ZnO(000-1)–ScPd interface by r2SCAN meta-GGA → interfacial energy per unit area (γ_int) -4.24 J/m2
junction between In0.75Al0.25As0.5625P0.4375 and InP grown on InP(001) by HSE06 + SOC → conduction band step from In0.75Al0.25As0.5625P0.4375 to InP -0.076 eV, valence band step from InP to In0.75Al0.25As0.5625P0.4375 0.155 eV, computed bandgap of In0.75Al0.25As0.5625P0.4375 1.305 eV, computed bandgap of InP 1.384 eV